According to r2SCAN+rVV10, polar Pca2₁ Hf0.5Zr0.5O2 containing Lu on 6.25% of cation sites together with compensating O-site vacancies on 1.56% of O sites ((001) film at 0% biaxial strain, one quasi-random Hf15Zr15Lu2O63 cell) has a mean polar shift of the anions from ideal fluorite positions of 0.272 angstrom.
According to r2SCAN+rVV10, polar Pca2₁ Hf0.5Zr0.5O2 containing Be on 3.12% of cation sites together with compensating O-site vacancies on 1.56% of O sites ((111) film at 0% biaxial strain, one quasi-random Zr16Hf15BeO63 cell) has a mean polar shift of the anions from ideal fluorite positions of 0.234 angstrom.
At the r2SCAN+rVV10 level, polar Pca2₁ Hf0.5Zr0.5O2 containing Sr on 3.12% of cation sites together with compensating O-site vacancies on 1.56% of O sites ((111) film at 0% biaxial strain, one quasi-random Zr16Hf15SrO63 cell) shows a mean polar shift of the anions from ideal fluorite positions of 0.280 angstrom.